Calculated properties

HSE06 run on MgO (Fm-3m), Pt on Mg's site, charge 0, spin 1, about Oh symmetry, nucleus: Pt with 6 O at 2.23 Å, part of the defect and with the most spin (remark: transition-metal guests' couplings missed their lab check; much of the isotropic part may be the PAW potential's error; the orbital term is left out, and may be large) finished: isotropic hyperfine interaction a_iso with platinum-195 = -1498 MHz
r2SCAN on HSE06 geometries run on zinc-blende SiGe (F-43m), Pt on Si's site, an ordered alloy, charge +1, spin 1/2, about C3v symmetry, nucleus: Pt with 4 Ge at 2.42 to 2.43 Å, part of the defect and with the most spin (remark: transition-metal guests' couplings missed their lab check; sensitive to the k-mesh; much of the isotropic part may be the PAW potential's error; the orbital term is left out, and may be large; in a test radical the isotropic part was over 25% off the all-electron value) finished: isotropic hyperfine interaction a_iso with platinum-195 = -249 MHz